one additional Cl atom incorporated in an amorphous Ti$_{37}$Al$_{27}$C$_{36}$ matrix, in one cell, at the highest saddle of the easiest endless path, with nearby atoms Al 2.13, Al 2.28, Ti 2.35 Å away, without zero-point energy by PBEsol on rescaled r²SCAN geometries (remark: not checked against measurements; for H in metallic glasses such barriers are mostly above the measured ones; a learned potential made the glass) -> permeability activation energy E$_{Φ}$ per atom referenced to Cl$_{2}$(g) 1.61 eV, activation barrier for diffusion 2.82 eV
one additional H atom incorporated in an amorphous Mo$_{2}$C matrix, saddle point that sets the percolation threshold energy in one cell, nearby Mo at 1.74, 1.77 and 1.77 Å, not ZPE-corrected by RPBE on rescaled r²SCAN geometries (remark: not checked against measurements; for H in metallic glasses such barriers are mostly above the measured ones; a learned potential made the glass) -> permeability activation energy E$_{Φ}$ per atom referenced to H$_{2}$(g) 0.75 eV, activation barrier for diffusion 0.78 eV
an extra O atom in amorphous Ru50Ta50, mean over cells, without zero-point energy by PBEsol on rescaled r²SCAN geometries (remark: not checked against measurements; for H in metallic glasses such barriers are mostly above the measured ones; a learned potential made the glass) -> activation energy of permeability (per atom, from triplet-state O$_{2}$ gas) -1.69 eV, activation barrier for diffusion 1.62 eV
one additional F atom incorporated in an amorphous Ta$_{4}$N$_{5}$ matrix, in one cell, at the highest saddle of the easiest endless path, with nearby atoms Ta 2.01, Ta 2.09, N 2.18, Ta 2.31 Å away, without zero-point energy by r2SCAN meta-GGA (remark: not checked against measurements; an unconverged hop may be higher; for H in metallic glasses such barriers are mostly above the measured ones; a learned potential made the glass) -> permeability activation energy E$_{Φ}$ per atom referenced to F$_{2}$(g) -1.58 eV
one additional O atom incorporated in an amorphous W$_{2}$C matrix, in one cell, at the highest saddle of the easiest endless path, with nearby atoms W 1.95, W 1.99, W 2.07, W 2.38, W 2.47 Å away, without zero-point energy by PBEsol on rescaled r²SCAN geometries (remark: not checked against measurements; for H in metallic glasses such barriers are mostly above the measured ones; a learned potential made the glass) -> activation energy of permeability (per atom, from triplet-state O$_{2}$ gas) 0.29 eV, activation barrier for diffusion 2.19 eV
one additional Cl atom incorporated in an amorphous MoN matrix, in one cell, at the highest saddle of the easiest endless path, with nearby atoms Mo 2.24, Mo 2.32, Mo 2.41, Mo 2.43, N 2.44, N 2.47, N 2.56 Å away, without zero-point energy by PBEsol on rescaled r²SCAN geometries (remark: not checked against measurements; for H in metallic glasses such barriers are mostly above the measured ones; a learned potential made the glass) -> permeability activation energy E$_{Φ}$ per atom referenced to Cl$_{2}$(g) 2.79 eV
one additional H atom incorporated in an amorphous Ti$_{60}$Ni$_{40}$ matrix, in one cell, at the highest saddle of the easiest endless path, with nearby atoms Ni 1.63, Ni 1.65, Ti 1.93, Ti 2.22, Ti 2.32 Å away, without zero-point energy by PBEsol on rescaled r²SCAN geometries (remark: the same calculation in r2SCAN missed its lab check on diffusion barriers; for H in metallic glasses such barriers are mostly above the measured ones; a learned potential made the glass) -> permeability activation energy E$_{Φ}$ per atom referenced to H$_{2}$(g) -0.19 eV, activation barrier for diffusion 0.72 eV
one additional H atom incorporated in an amorphous Ta$_{36}$Si$_{14}$N$_{50}$ matrix, in one cell, at the highest saddle of the easiest endless path, with nearby atoms Si 1.55, Ta 1.79, N 2.06 Å away, without zero-point energy by r2SCAN meta-GGA (remark: not checked against measurements; a cell of the glass isn't fully settled; for H in metallic glasses such barriers are mostly above the measured ones; a learned potential made the glass) -> permeability activation energy E$_{Φ}$ per atom referenced to H$_{2}$(g) 1.10 eV, activation barrier for diffusion 1.31 eV
one additional C atom incorporated in an amorphous TiSi matrix, in one cell, at the highest saddle of the easiest endless path, with nearby atoms Si 1.89, Ti 1.99, Ti 2.00, Ti 2.08 Å away, without zero-point energy by RPBE on rescaled r²SCAN geometries (remark: not checked against measurements; for H in metallic glasses such barriers are mostly above the measured ones; a learned potential made the glass) -> activation energy of permeation (per atom, from diamond) 1.48 eV, activation barrier for diffusion 2.00 eV
one additional H atom incorporated in an amorphous Ni$_{50}$Zr$_{50}$ matrix, in one cell, at the highest saddle of the easiest endless path, with nearby atoms Ni 1.65, Zr 2.06, Zr 2.08, Zr 2.14 Å away, without zero-point energy by r2SCAN meta-GGA (remark: this method missed its lab check on diffusion barriers; for H in metallic glasses such barriers are mostly above the measured ones; a learned potential made the glass) -> permeability activation energy E$_{Φ}$ per atom referenced to H$_{2}$(g) -0.23 eV
an extra O atom in amorphous WSi2, in one cell, at the highest saddle of the easiest endless path, with nearby atoms Si 1.71, Si 1.77, Si 1.96, W 2.58 Å away, without zero-point energy by PBEsol on rescaled r²SCAN geometries (remark: not checked against measurements; for H in metallic glasses such barriers are mostly above the measured ones; a learned potential made the glass) -> activation energy of permeability (per atom, from triplet-state O$_{2}$ gas) -0.66 eV
one additional O atom incorporated in an amorphous Ta$_{2}$N matrix, saddle point that sets the percolation threshold energy in one cell, nearby Ta at 1.95, 2.00 and 2.00 Å, not ZPE-corrected by RPBE on rescaled r²SCAN geometries (remark: not checked against measurements; for H in metallic glasses such barriers are mostly above the measured ones; a learned potential made the glass) -> activation energy of permeability (per atom, from triplet-state O$_{2}$ gas) -1.64 eV
one additional F atom incorporated in an amorphous Mo$_{2}$C matrix, in one cell, at the highest saddle of the easiest endless path, with nearby atoms Mo 2.04, Mo 2.12, Mo 2.28, C 2.30, Mo 2.50, Mo 2.58 Å away, without zero-point energy by RPBE on rescaled r²SCAN geometries (remark: not checked against measurements; for H in metallic glasses such barriers are mostly above the measured ones; a learned potential made the glass) -> permeability activation energy E$_{Φ}$ per atom referenced to F$_{2}$(g) 0.69 eV
one additional F atom incorporated in an amorphous W$_{2}$N matrix, in one cell, at the highest saddle of the easiest endless path, with nearby atoms W 2.07, N 2.24, N 2.27, N 2.35, W 2.49 Å away, without zero-point energy by r2SCAN meta-GGA (remark: not checked against measurements; for H in metallic glasses such barriers are mostly above the measured ones; a learned potential made the glass) -> permeability activation energy E$_{Φ}$ per atom referenced to F$_{2}$(g) -0.02 eV
one additional H atom incorporated in an amorphous Cu$_{50}$Zr$_{50}$ matrix, mean of the supercells, without zero-point correction by r2SCAN meta-GGA (remark: this method missed its lab check on diffusion barriers; for H in metallic glasses such barriers are mostly above the measured ones; a learned potential made the glass) -> permeability activation energy E$_{Φ}$ per atom referenced to H$_{2}$(g) -0.34 eV, activation barrier for diffusion 0.61 eV
one additional H atom incorporated in an amorphous TiSi matrix, in one cell, at the highest saddle of the easiest endless path, with nearby atoms Si 1.72, Ti 1.78, Ti 1.80 Å away, without zero-point energy by PBEsol on rescaled r²SCAN geometries (remark: not checked against measurements; for H in metallic glasses such barriers are mostly above the measured ones; a learned potential made the glass) -> permeability activation energy E$_{Φ}$ per atom referenced to H$_{2}$(g) 0.51 eV, activation barrier for diffusion 1.19 eV
one additional F atom incorporated in an amorphous Ti$_{42}$Si$_{8}$N$_{50}$ matrix, in one cell, at the highest saddle of the easiest endless path, with nearby atoms Ti 1.97, Ti 2.01, N 2.15, N 2.25 Å away, without zero-point energy by r2SCAN meta-GGA (remark: not checked against measurements; for H in metallic glasses such barriers are mostly above the measured ones; a learned potential made the glass) -> permeability activation energy E$_{Φ}$ per atom referenced to F$_{2}$(g) -1.80 eV, activation barrier for diffusion 3.07 eV
one additional O atom incorporated in an amorphous W$_{4}$N matrix, mean of the supercells, without zero-point correction by PBEsol on rescaled r²SCAN geometries (remark: not checked against measurements; for H in metallic glasses such barriers are mostly above the measured ones; a learned potential made the glass) -> activation energy of permeability (per atom, from triplet-state O$_{2}$ gas) -0.69 eV
one additional H atom incorporated in an amorphous MoN matrix, mean of the supercells, without zero-point correction by RPBE on rescaled r²SCAN geometries (remark: not checked against measurements; an unconverged hop may be higher; for H in metallic glasses such barriers are mostly above the measured ones; a learned potential made the glass) -> permeability activation energy E$_{Φ}$ per atom referenced to H$_{2}$(g) 1.15 eV, activation barrier for diffusion 1.29 eV
an extra H atom in amorphous WN, in one cell, at the highest saddle of the easiest endless path, with nearby atoms N 1.42, W 1.83, W 2.03 Å away, without zero-point energy by RPBE on rescaled r²SCAN geometries (remark: not checked against measurements; for H in metallic glasses such barriers are mostly above the measured ones; a learned potential made the glass) -> permeability activation energy E$_{Φ}$ per atom referenced to H$_{2}$(g) 1.05 eV, activation barrier for diffusion 1.16 eV
one additional H atom incorporated in an amorphous Pd$_{78}$Cu$_{6}$Si$_{16}$ matrix, saddle point that sets the percolation threshold energy in one cell, nearby Pd at 1.70, 1.74 and 1.75 Å, not ZPE-corrected by RPBE on rescaled r²SCAN geometries (remark: the same calculation in r2SCAN missed its lab check on diffusion barriers; for H in metallic glasses such barriers are mostly above the measured ones; a learned potential made the glass) -> permeability activation energy E$_{Φ}$ per atom referenced to H$_{2}$(g) 0.24 eV
one additional O atom incorporated in an amorphous Ta$_{4}$N matrix, saddle point that sets the percolation threshold energy in one cell, nearby Ta at 1.99, 2.00 and 2.09 Å, not ZPE-corrected by PBEsol on rescaled r²SCAN geometries (remark: not checked against measurements; for H in metallic glasses such barriers are mostly above the measured ones; a learned potential made the glass) -> activation energy of permeability (per atom, from triplet-state O$_{2}$ gas) -1.85 eV, activation barrier for diffusion 2.26 eV
one additional F atom incorporated in an amorphous Ti$_{37}$Al$_{27}$C$_{36}$ matrix, mean of the supercells, without zero-point correction by RPBE on rescaled r²SCAN geometries (remark: not checked against measurements; a cell of the glass isn't fully settled; for H in metallic glasses such barriers are mostly above the measured ones; a learned potential made the glass) -> permeability activation energy E$_{Φ}$ per atom referenced to F$_{2}$(g) -1.97 eV
one additional Cl atom incorporated in an amorphous Ru$_{50}$Ta$_{50}$ matrix, mean of the supercells, without zero-point correction by r2SCAN meta-GGA (remark: not checked against measurements; an unconverged hop may be higher; for H in metallic glasses such barriers are mostly above the measured ones; a learned potential made the glass) -> permeability activation energy E$_{Φ}$ per atom referenced to Cl$_{2}$(g) 2.94 eV
an extra O atom in amorphous TiSi, mean over cells, without zero-point energy by PBEsol on rescaled r²SCAN geometries (remark: not checked against measurements; for H in metallic glasses such barriers are mostly above the measured ones; a learned potential made the glass) -> activation energy of permeability (per atom, from triplet-state O$_{2}$ gas) -1.97 eV
one additional F atom incorporated in an amorphous Ti$_{35}$Al$_{15}$N$_{50}$ matrix, in one cell, at the highest saddle of the easiest endless path, with nearby atoms Ti 2.00, Al 2.27, N 2.28 Å away, without zero-point energy by RPBE on rescaled r²SCAN geometries (remark: not checked against measurements; for H in metallic glasses such barriers are mostly above the measured ones; a learned potential made the glass) -> permeability activation energy E$_{Φ}$ per atom referenced to F$_{2}$(g) -1.74 eV
one additional B atom incorporated in an amorphous MoN matrix, in one cell, at the highest saddle of the easiest endless path, with nearby atoms N 1.43, N 1.45, Mo 2.09, Mo 2.31, Mo 2.40, Mo 2.45, Mo 2.61 Å away, without zero-point energy by r2SCAN meta-GGA (remark: not checked against measurements; the chain of hops may not join up in DFT; for H in metallic glasses such barriers are mostly above the measured ones; a learned potential made the glass) -> activation energy of permeation (per atom, from α-rhombohedral B) 2.07 eV, activation barrier for diffusion 3.22 eV
one additional Cl atom incorporated in an amorphous TaN matrix, in one cell, at the highest saddle of the easiest endless path, with nearby atoms Ta 2.36, Ta 2.38, N 2.44, Ta 2.44, N 2.50, N 2.57, N 2.64, N 2.68, Ta 2.69 Å away, without zero-point energy by r2SCAN meta-GGA (remark: not checked against measurements; the glass itself settled at a saddle, which makes this unsure; for H in metallic glasses such barriers are mostly above the measured ones; a learned potential made the glass) -> permeability activation energy E$_{Φ}$ per atom referenced to Cl$_{2}$(g) 3.76 eV
one additional C atom incorporated in an amorphous W$_{2}$N matrix, in one cell, at the highest saddle of the easiest endless path, with nearby atoms W 2.04, W 2.05, W 2.09, W 2.13, W 2.50 Å away, without zero-point energy by RPBE on rescaled r²SCAN geometries (remark: not checked against measurements; for H in metallic glasses such barriers are mostly above the measured ones; a learned potential made the glass) -> activation energy of permeation (per atom, from diamond) 1.87 eV, activation barrier for diffusion 3.21 eV
one additional N atom incorporated in an amorphous Ru$_{50}$Ta$_{50}$ matrix, mean of the supercells, without zero-point correction by r2SCAN meta-GGA (remark: not checked against measurements; for H in metallic glasses such barriers are mostly above the measured ones; a learned potential made the glass) -> permeability activation energy E$_{Φ}$ per atom referenced to N$_{2}$(g) -0.22 eV, activation barrier for diffusion 1.80 eV